crystal, case, functional, remark, isotropic ⁷³Ge hyperfine constant [MHz], anisotropic ⁷³Ge hyperfine coupling constant b (A∥ = a + 2b) [MHz]
α-Ge, "substitutional W, at the measured lattice, charge -1, spin 1/2, about D2d symmetry, nucleus: Ge with 4 Ge at 2.44 to 2.46 Å, 4.01 Å from the atom with the most spin, mean of 8 alike", HSE, the isotropic part lacks core polarization, -0.96, -0.17